Computed values

[GFN1-xTB (tight binding)] SiC3 (space group P-4m2) (remark: doubtful: the cell and its end members may not have kept one structure): energy of mixing from Si and C in the Fd-3m structure = 585.2 meV/atom
[GGA-PBE] 3C-silicon carbide: energy of mixing from Si and C in the Fd-3m structure = -271.6 meV/atom